Calculated properties

| compound | symmetry | system | method | remark | result |
|---|---|---|---|---|---|
| CoPtCu(110) | P4mm, No. 99 | t_film = 5.7 Å | PBEsol+DMFT | - | largest lasting moment of a d shell in the paramagnet 1.721 μB; largest instantaneous moment of a d shell 1.947 μB; mass enhancement of the quasiparticles 4.364 |
| In4Al19GeAs4Sb20 | P3m1, No. 156 | - | DFT (PBEsol) | doubtful: the moment doesn't fit the electron count, so bands are partly filled on this k-mesh | theoretical gap between filled and empty levels 0.000 eV |
| WPd4(10-11) | R-3m, No. 166 | t_film = 7.1 Å | HSE06 hybrid DFT | - | density of states within about 0.2 eV of the Fermi level 0.859 states/eV per atom |
| Ti2NiAl | I4/mmm | (100) surface, 8.2 Å film | DFT-LDA | - | density of states within about 0.2 eV of the Fermi level 1.034 states/eV per atom |
| In5AlAs6 | P3m1, No. 156 | neutral aluminum-on-arsenic antisite defect (site 4 of 6), relative to the pure elements, supercell of 36 atoms | r2SCAN meta-GGA | - | defect formation energy 2.63 eV |
| TaMoS2Se2 | P2/m, No. 10 | - | N12 | - | density of states within about 0.4 eV of the Fermi level 0.519 states/eV per atom |
| Ca2Pd2Cu | C2/m | Pt substituting for Pd, 1 in 12 | DFT (PBEsol) | doubtful: it relaxed to a cell whose proportions differ from the given one's by over 8% | substitution energy -0.47 eV |
| triclinic CuWO4 | P-1 | (110) surface, 3.4 Å film | DFT (PBEsol) | not the ground state | net moment 0.17 μB per atom |
| vacancy-ordered double perovskite Rb2HfCl6(111) | Fm-3m, No. 225 | t_film = 11.7 Å | r²SCAN+rVV10 | - | surface energy 0.15 J/m² |
| YScO4 | Cm, No. 8 | dysprosium substitutional on yttrium, 1 out of 4 | DFT (PBEsol) | - | lattice constant a 6.662 Å; lattice constant b 3.545 Å; lattice constant c 5.893 Å; mean distance from the doped site to its 7 nearest neighbours 2.288 Å; change in volume per atom 0.095 % |
| ordered Ga1.5Al1.5N2P | P-4m2, No. 115 | - | r2SCAN meta-GGA | - | lattice constant a 3.412 Å; lattice constant c 13.95 Å |
| Fe3Co2Ni(11-20) | P3m1, No. 156 | t_film = 3.7 Å | DFT (PBEsol) | not the ground state | density of states within about 0.2 eV of the Fermi level 1.194 states/eV per atom; spin polarisation near the Fermi level -65.09 %; largest spin moment on one atom 2.914 μB |